First-principles data

| crystal | system | theory | principal component of A(¹⁷O) with the smallest absolute value [MHz] | oxygen-17 hyperfine interaction tensor eigenvalue with the middle absolute value [MHz] | ¹⁷O A-tensor eigenvalue of largest magnitude [MHz] | core-polarization contribution to the ¹⁷O isotropic hyperfine coupling constant [MHz] |
|---|---|---|---|---|---|---|
| monoclinic HfO2 | Ca incorporated on the Hf sublattice next to W incorporated on the Hf sublattice, charge -1, spin 1/2, about C1 symmetry, nucleus: O with 1 W at 2.14 Å and 3 Hf at 2.16 to 2.26 Å, 2.14 Å from the atom with the most spin | HSE06 | 2.47 | 3.80 | -8.14 | 1.47 |
| C-type O3Y2 | Cu incorporated on the Y sublattice, charge -1, spin 1/2, on the Y site with 6 O at a mean 2.28 Å, about C1 symmetry, nucleus: O with 1 Cu at 2.07 Å and 3 Y at 2.28 to 2.37 Å, 2.07 Å from the atom with the most spin, mean of 2 alike | HSE06 | -21.5 | -21.5 | -55.6 | 8.74 |